Computed values

Y4GaTe2S (P2/m) / r2SCAN+rVV10 / elastic shear modulus 41.4 GPa / modulus of elasticity in tension 104 GPa / lateral contraction ratio ν 0.25 / volumetric mass density 5.64 g/cm^3 / bulk modulus (K) 68.8 GPa / Ranganathan–Ostoja-Starzewski anisotropy index 1.2
Y2Ir3Ge (P63/mmc) / DFT (r2SCAN) / elastic shear modulus 80.2 GPa / modulus of elasticity in tension 209 GPa / lateral contraction ratio ν 0.31 / volumetric mass density 12.9 g/cm^3 / bulk modulus (K) 180 GPa / Ranganathan–Ostoja-Starzewski anisotropy index 0.52
HfTi2S6 (P-31m) / r2SCAN+rVV10 / elastic shear modulus 28.8 GPa / modulus of elasticity in tension 70.0 GPa / lateral contraction ratio ν 0.21 / volumetric mass density 4.23 g/cm^3 / bulk modulus (K) 31.9 GPa / Ranganathan–Ostoja-Starzewski anisotropy index 4.6
Al2SbO6 (P42/mnm) / DFT (r2SCAN) / elastic shear modulus 111 GPa / modulus of elasticity in tension 285 GPa / lateral contraction ratio ν 0.28 / volumetric mass density 5.09 g/cm^3 / bulk modulus (K) 219 GPa / Ranganathan–Ostoja-Starzewski anisotropy index 1.3
PbO2 (lead dioxide) (C2/m) / DFT (r2SCAN) / elastic shear modulus 29.7 GPa / modulus of elasticity in tension 77.9 GPa / lateral contraction ratio ν 0.31 / volumetric mass density 9.01 g/cm^3 / bulk modulus (K) 39.4 GPa / Ranganathan–Ostoja-Starzewski anisotropy index 4.8 [lab value: PbO2 (plattnerite, rutile type, P42/mnm): density = 9.56 g/cm³; PbO2 (rutile type, P42/mnm): bulk modulus = 175 GPa]
YCuGa (Pnma) / DFT (r2SCAN) / elastic shear modulus 53.2 GPa / modulus of elasticity in tension 133 GPa / lateral contraction ratio ν 0.25 / volumetric mass density 6.54 g/cm^3 / bulk modulus (K) 86.9 GPa / Ranganathan–Ostoja-Starzewski anisotropy index 0.19
monoclinic strontium aluminate / DFT (r2SCAN) / elastic shear modulus 48.9 GPa / modulus of elasticity in tension 123 GPa / lateral contraction ratio ν 0.26 / volumetric mass density 3.56 g/cm^3 / bulk modulus (K) 85.2 GPa / Ranganathan–Ostoja-Starzewski anisotropy index 0.20
Sr2Fe2Ge2N (C2/m) / DFT (r2SCAN) / elastic shear modulus 38.9 GPa / modulus of elasticity in tension 94.9 GPa / lateral contraction ratio ν 0.22 / volumetric mass density 5.41 g/cm^3 / bulk modulus (K) 52.7 GPa / Ranganathan–Ostoja-Starzewski anisotropy index 1.6